DFT results

* reduced-density amorphous InGaZnO$_4$ (ρ = 5.24 g cm⁻³), O atom (bonded to 2 Ga and 1 Zn at 1.80 to 1.95 Å), sample 3, generated by quenching, no defect introduced: LAK on r2SCAN geometries (remark: such values missed their lab check; a learned potential made the glass) ¹⁷O quadrupolar coupling constant C_Q 4.69 MHz